First-principles data

Cs₂O (cesium oxide), two-dimensional structure by r2SCAN → EA 0.8 eV
MgZr₄N₅ [Immm], under biaxial strain of +3% in the (001) plane by r2SCAN+SOC → DOS within ~0.2 eV of E_F 0.254 states/eV per atom, strain energy 32.60 meV per atom, average in-plane stress (tensile positive) 14.16 GPa
C₆H₅I₂N [P2₁2₁2₁], +2% biaxial strain in (010), no Poisson relaxation by AK13 → calculated min. direct gap 3.340 eV
ordered Nb₂Al₀.₅Ga₀.₅ [Cmmm] by LDA → DOS within ~0.2 eV of E_F 0.992 states/eV per atom
SbGa3P2As2 [Cm] by PBEsol → formation energy -0.1 eV per atom
delafossite LaCuO₂ [R3̄m] by PBEsol+D3(BJ)-ATM → calculated min. direct gap 2.374 eV
Pd₃Pb₄ [C2/m], with the lattice vectors of Pd₃Sn₄ by r2SCAN → mean NN distance 2.709 Å, d_avg (Pb site to first-shell neighbours) 2.809 Å
Fe₃Co₂Ni [P3̄m1] by MACE-MPA-0 (machine-learned potential) (remark: without LO-TO splitting) → highest Γ-point phonon frequency 233 cm-1
CuOI [Pna2₁] by r2SCAN+D3(BJ) (remark: doubtful: the gap is so narrow that the bands may be crossed or inverted) → calculated min. direct gap 0.162 eV
PtRu₅Al₆ [Cmmm], with the lattice vectors of PtNi₅Al₆ by r2SCAN → DOS within ~0.4 eV of E_F 0.479 states/eV per atom
C₁₀H₆Al₂F₄N₄ [C2/m] by PBEsol+D3 → calculated min. direct gap 3.757 eV
PdNb₂S₆ [C2/m], under biaxial strain of +1.2% in the (010) plane by r2SCAN+D3(BJ) → DOS within ~0.2 eV of E_F 0.147 states/eV per atom, strain energy 2.085 meV per atom, average in-plane stress (tensile positive) 1.410 GPa
Pt₂NiSi₃ [R3m], under biaxial strain of -1% in the (112̄0) plane by r2SCAN → out-of-plane strain normal to (112̄0) 1.414 %
WZnAl₂ [I4̄m2] by HSE06 (remark: doubtful: it includes the strain energy of another functional's geometry) → formation energy -0.1 eV per atom
PbGe₂SSe₂ [Imm2] by WC → median optical transition energy 2.429 eV
NaBrF₂ [R3̄m], under biaxial strain of -1.2% in the (0001) plane by PBEsol → median optical transition energy 7.806 eV, strain energy 1.089 meV per atom, average in-plane stress (tensile positive) -0.504 GPa
Ti₅Co₂ [C2/c], ε_[010] = +2%, uniaxial by HSE06 (remark: doubtful: the average over energy may be far from the value at the Fermi level itself, and can even change the other way) → DOS within ~0.4 eV of E_F 0.423 states/eV per atom
Nb₃VCrN₅ [R3m] by MS0 (remark: doubtful: it includes the strain energy of another functional's geometry) → formation energy -0.9 eV per atom
C14H4S12 [P-1], +3% uniaxial strain along [010] by rVV10 → m_e* 2.58 m_0
TiPdAu [I4mm] by RPA@PBEsol (remark: doubtful: it includes the strain energy of another functional's geometry) → formation energy -0.6 eV per atom
YLu₂Hg₃ [P4/mmm] by SevenNet-l3i5 (machine-learned potential) → compression modulus 69 GPa
Sc₄AsTeSeS [Imma], Imma site ordering, fraction of unlike pairs = 50% by PBEsol → cell volume per atom 20 A^3/atom
Mg₂AgGaSeO₃ [Cm] by PBEsol → isotropic shear modulus μ (Hill approximation) 24.54 GPa, Young's modulus (Voigt–Reuss–Hill average) 67.31 GPa, Voigt-Reuss-Hill Poisson ratio ν_VRH 0.371, longitudinal wave velocity of the polycrystalline aggregate 4.909 km s⁻¹, polycrystalline transverse sound velocity 2.220 km s⁻¹
Y₄IrTe₃ [I4/mmm] by PBEsol → DOS within ~0.4 eV of E_F 0.739 states/eV per atom, configurational energy (Cmmm ordering taken as zero) 167.7 meV per atom